According to r2SCAN, a (0001)-oriented trigonal LaYCu2Si2 surface [P-3m1] (a half layer of La termination above CuSi) has a γ_surf of 1.45 J m-2. At the r2SCAN level, a (20-1)-oriented monoclinic Sb2O5 surface [C2/c] (O (out of 3 O) termination above a half layer of Sb, O, 2 O (out of 3 O) and O) (remark: The electron affinity lies outside the usual range, so it may be wrong) shows a γ_surf of 1.32 J m-2. According to r2SCAN, a (001)-oriented orthorhombic BaGe2O5 surface [Cmce] (Ba termination above 2 O) has a γ_surf of 0.36 J m-2. According to r2SCAN, a (110)-oriented L12 MnZn3 surface [Pm-3m] (a half layer of MnZn termination above 2 Zn) has a γ_surf of 1.38 J m-2. According to r2SCAN, a (11-20)-oriented rhombohedral BaSnF6 surface [R-3] (F termination above F, F and BaSn) has a γ_surf of 0.29 J m-2. According to r²SCAN+rVV10, the (100) surface of SrSbAs [P21/m] (ending in Sr over Sb) has a γ_surf of 0.77 J m-2. According to r2SCAN, a (001)-oriented triclinic BaP8 surface [P-1] (P termination above P and BaP) has a γ_surf of 0.54 J m-2. According to r2SCAN, a (100)-oriented tetragonal SrS3 surface [P-421m] (S termination above SrS) has a γ_surf of 0.43 J m-2.